First-principles data

r2SCAN predicts that tetragonal nickel silicide (NiSi<sub>3</sub>) [I-4m2] (without spin polarization) has a volume of 15.3 Å³ per atom.

r2SCAN predicts that hexagonal zinc scandium oxide (Zn<sub>2</sub>Sc<sub>2</sub>O<sub>5</sub>) [P6<sub>3</sub>/mmc] has a magnetic moment of 0.00 μB per atom.